Simulation summary

r²SCAN+rVV10 predicts that C14H20MnN2O10 (No. 2) has a stiffness matrix element C11 of 34.6 GPa, a stiffness matrix element C12 of 12.6 GPa, a stiffness matrix element C13 of 12.5 GPa, a stiffness matrix element C22 of 20.5 GPa, a stiffness matrix element C23 of 22.9 GPa and a stiffness matrix element C33 of 83.7 GPa.

r²SCAN+rVV10 gives CsMoO2Cl3 (Imma) an E(VB) − E(VB−1) of 0.29 eV.

r²SCAN+U gives AgCoAsO4 (No. 82) a number of 4d electrons per silver atom in filled states of 9.9, an Ag 4d-band center vs. VBM (occupied states) of -1.42 eV, a number of 3d electrons per cobalt atom in filled states of 7.2, a Co 3d-band center vs. VBM (occupied states) of -2.77 eV, a number of 4s electrons per arsenic atom in filled states of 0.5 and an As 4s-band center vs. VBM (occupied states) of -9.54 eV.

r²SCAN+rVV10 gives silver indium telluride (No. 115) a V_zz at the Ag nucleus of -2.04 ×10²¹ V/m², a η_Q(Ag) of 0.00, a V_zz at the In nucleus of 0.70 ×10²¹ V/m², a η_Q(In) of 0.00, a magnitude of C_Q(In) of 13.1 MHz and a maximum indium nuclear quadrupole resonance (NQR) frequency of 2.18 MHz.

r2SCAN gives AgNb3O8 (No. 72) a rigidity modulus of 52.7 GPa, a Young's modulus E of 145 GPa, a Poisson's ratio of 0.38, a density ρ of 6.33 g/cc, a B of 189 GPa and an elastic anisotropy index Aᵁ of 3.7.

r²SCAN+rVV10 gives Sn3Se4 (No. 12) (remark: metallic, and in good metals electrons carry most of the heat) a K/G of 3.39, a P-wave velocity V_P of 3.34 km/s, a transverse elastic wave velocity v_t of 1.54 km/s, an average sound velocity of 1.73 km/s, a θ_D of 171 K and a minimum lattice contribution to the thermal conductivity of 0.39 W/m-K.

r2SCAN gives LaYGa2Al2 (P-3m1) a wavelength of the dip in reflectivity of 620 nm and a reflectivity at the bottom of the spectral dip of 39 %.

r2SCAN gives HfZrPd2 (Amm2) a Hf 5d projected DOS at the Fermi level (states/eV per Hf atom) of 0.63, a Zr 4d projected DOS at the Fermi level (states/eV per Zr atom) of 0.75 and a Pd 4d projected DOS at the Fermi level (states/eV per Pd atom) of 0.11.

r2SCAN predicts that Cu2CdGeSe2S2 (No. 42) has a V_zz at the S nucleus of 11.8 ×10²¹ V/m², a η_Q(S) of 0.01, a magnitude of C_Q(S) of 19.8 MHz and a maximum sulfur nuclear quadrupole resonance (NQR) frequency of 9.88 MHz.

r2SCAN predicts that Bi4MnS7 (No. 12) has a net magnetization of 0.00 μB per atom.

r²SCAN+rVV10 predicts that K3Ce3ThSe8 (No. 166) has a mean net atomic charge of K from Bader analysis of 0.81 e, a mean net atomic charge of Ce from Bader analysis of 1.82 e, a mean net atomic charge of Th from Bader analysis of 2.24 e and a mean net atomic charge of Se from Bader analysis of -1.27 e.

r²SCAN+rVV10 gives C10H10Li2O8S2 (P21/c) a compression modulus of 25 GPa.